First-principles data

* C9H13AgBr2N4S in P-1: r²SCAN+rVV10 first-neighbor distance r(C–H) 1.08 Å, first-neighbor distance r(C–N) 1.33 Å, first-neighbor distance r(C–S) 1.69 Å, first-neighbor distance r(H–Br) 2.56 Å, first-neighbor distance r(Ag–S) 2.59 Å, first-neighbor distance r(Ag–Br) 2.68 Å
* Na2(NH3)8P3H3 in P21/m: r²SCAN+rVV10 first-neighbor distance r(N–H) 1.02 Å, first-neighbor distance r(P–H) 1.43 Å, first-neighbor distance r(Na–N) 2.46 Å
* CoBrF2 in C2/m: r²SCAN+U+rVV10 first-neighbor distance r(Co–F) 2.02 Å, nearest-neighbour Br–Br distance 2.99 Å
* Rb3Ru2Cl9 in P63/mmc: r²SCAN+rVV10 first-neighbor distance r(Ru–Cl) 2.34 Å, first-neighbor distance r(Rb–Cl) 3.37 Å
* Ca2LaCu4Si4 in Immm: DFT-r2SCAN first-neighbor distance r(Cu–Si) 2.32 Å, first-neighbor distance r(Ca–Cu) 3.10 Å, first-neighbor distance r(La–Cu) 3.14 Å
* Gd2MnSbO7 in Imma: r²SCAN+U first-neighbor distance r(Mn–O) 1.95 Å, first-neighbor distance r(Sb–O) 1.97 Å, first-neighbor distance r(Gd–O) 2.22 Å
* La6AlSn in P4/mmm: DFT-r2SCAN first-neighbor distance r(La–Al) 3.53 Å, nearest-neighbour La–La distance 3.53 Å, first-neighbor distance r(La–Sn) 3.55 Å
* Sc6Sn2As in P-62m: DFT-r2SCAN first-neighbor distance r(Sc–As) 2.75 Å, first-neighbor distance r(Sc–Sn) 2.94 Å
* La2Pd3Si2 in C2/m: DFT-r2SCAN first-neighbor distance r(Pd–Si) 2.48 Å, first-neighbor distance r(La–Si) 3.10 Å
* Ba3Np2O7 in I4/mmm: r²SCAN+U first-neighbor distance r(Np–O) 2.22 Å, first-neighbor distance r(Ba–O) 2.51 Å
* Ni6RhZn2 in C2/m: DFT-r2SCAN nearest-neighbour Ni–Ni distance 2.44 Å, first-neighbor distance r(Ni–Zn) 2.49 Å, first-neighbor distance r(Ni–Rh) 2.53 Å
* Tl3Er3US8 in R-3m: r²SCAN+rVV10 first-neighbor distance r(Er–S) 2.71 Å, first-neighbor distance r(U–S) 2.71 Å, first-neighbor distance r(Tl–S) 3.22 Å